moissanite-6H (silicon carbide) by r2SCAN+D3(BJ) (remark: doubtful: it includes the strain energy of another functional's geometry) → relative energy vs. the P3m1 polymorph -0.06 meV per atom
ordered ZnS0.5Se0.5 in R3m by LDA (remark: doubtful: it includes the strain energy of another functional's geometry) → relative energy vs. the P3m1 polymorph -1.24 meV per atom